α-aluminum oxide (R3̄c), C-on-O substitution (C_O), neutral, 2 unpaired electrons | HSE06 | C-Al bond length (2 nearest Al atoms): 1.93 Å | force constant k of the C–Al stretch (2 nearest Al atoms): 11.5 eV/Å² | interatomic distance r(C–Al) to the 3rd through 4th closest Al atoms: 2.09 Å | radial force constant per pair for the 3rd to 4th shortest C–Al distances: 3.9 eV/Å²